Simulation summary

* Mg14CrVO16 [P4/mmm]: r²SCAN+U shifted to the HSE06 gap energy at which direct absorption first reaches 1 per micrometre 4.75 eV, calculated energy difference ΔE (absorption onset minus band gap) 1.90 eV, energy at which direct absorption first reaches 10 per micrometre 6.13 eV, α_direct at λ = 589 nm 0.00 per μm, photovoltaic efficiency limit of a 0.5 μm film from direct optical transitions 0.2 %
* Hf3Mn2Cu [#123]: r²SCAN N(EF) with SOC 0.87 per eV per atom, cohesive energy including spin-orbit coupling 4.81 eV atom⁻¹
* BaSr(CN2)Cl2 [#8]: r²SCAN energy above hull (E_hull) 8 meV atom⁻¹, cohesive energy 5.19 eV atom⁻¹, D_calc 3.46 g/cm^3
* Ba2Mg9Al3 [C2/c]: r²SCAN ρλ product along the least favorable axis 43.6 ×10⁻¹⁶ Ω m²
* SrY5Mg6 [#71]: r²SCAN plasma frequency ωp 2.99 eV, root-mean-square Fermi velocity 3.44 ×10⁵ m/s, λ × ρ0 20.3 ×10⁻¹⁶ Ω m², smallest intraband plasma frequency 2.85 eV, max. plasma freq. 3.15 eV, ρ0λ along the best axis 18.5 ×10⁻¹⁶ Ω m²
* KFeNp2S4 [#63]: HSE calculated smallest direct band-gap energy Eg,dir 0.85 eV
* GaCl2 [#52]: r²SCAN+rVV10 shifted to the HSE06 gap energy at which direct absorption first reaches 1 per micrometre 4.83 eV, calculated energy difference ΔE (absorption onset minus band gap) 0.28 eV, energy at which direct absorption first reaches 10 per micrometre 5.02 eV, α_direct at λ = 589 nm 0.00 per μm, photovoltaic efficiency limit of a 0.5 μm film from direct optical transitions 0.0 %
* K2Mn3V2O8(OH)2 [#12]: HSE calculated E_gap 3.3 eV